DFT results

[r2SCAN+DMFT at 600 K, paramagnetic] Mn3ClF5 [Cmmm, No. 65]: largest instantaneous local moment along one axis by DMFT = 4.94 μB, paramagnet's largest lasting local moment along one axis by DMFT = 4.93 μB, gap of the paramagnet by DMFT = 5.2 eV
[r2SCAN meta-GGA] SrCdI4 [Cmcm, No. 63], (110) surface: surface energy = 0.08 J/m2
[r2SCAN+rVV10] C6Te2F12 [P21/c, No. 14]: net magnetic moment = 0.00 μB/atom
[r2SCAN+rVV10] CaZrN2 [R-3m, No. 166]: calculated least direct gap = 1.44 eV